| compound | system | theory | remark | tilt of the tails from the surface normal [degrees] |
|---|---|---|---|---|
| Rh(111) (clean surface) | ordered monolayer of the alcohol C12H26O (R-OH → RO* + ½ H2, R = dodecyl), surface density 4.02 molecules per nm², 1 in each cell | rev-vdW-DF2 | this kind of calculation missed its lab check; such tilts were far too large | 47 |